First-principles data

Formula, Symmetry, Functional, Elastic stiffness constant C11 [GPa], Elastic stiffness constant C12 [GPa], Elastic stiffness constant C13 [GPa], Elastic stiffness constant C33 [GPa], Elastic stiffness constant C44 [GPa], Elastic stiffness constant C66 [GPa]
CaGa2Al4, P42/mnm, r2SCAN meta-GGA, 117, 35.0, 47.7, 143, 36.2, 45.5